formula; symmetry; case; method; result
ordered Li2Ge0.5Si0.5Te3; Cm, monoclinic; -; PBE; average electron effective mass 0.51 mₑ
AlIn2AsSb2; Imm2, orthorhombic; (100)-plane biaxial strain: +3.6%; LDA; cell volume per atom 30.8 Å³/atom